Simulation summary

Task: estimate the HSE06 result for monoclinic Rh2Bi2SeS (P21).
Answer: theoretical density 10.14 g/cc, nearest-neighbor distance averaged over all atoms 2.536 Å, cell length a 6.219 Å, cell length b 6.220 Å, unit cell dimension c 6.222 Å and lattice angle β of the conventional cell 90.66 deg